cubic CoSi<sub>2</sub> (Fm-3m), diffusion of interstitial phosphorus, at rest: P in a Co site, Co expelled, highest 3D-diffusion saddle, P neighbours 3 Si, 3 Co, host Si off lattice sites by r2SCAN meta-GGA -> closest P-Si contact 2.04 Å, closest P-Co contact 2.08 Å, off-centre distance of phosphorus from the closest ideal silicon site (vacated) 1.09 Å
tetragonal MoSi<sub>2</sub> (I4/mmm), interstitial phosphorus atom (P<sub>i</sub>), another low-energy configuration, P with 4 Si and 3 Mo neighbors and 0.73 Å from the closest Si site of the perfect crystal, host Si pushed off-site by r2SCAN meta-GGA -> closest P-Si contact 2.08 Å, closest P-Mo contact 2.35 Å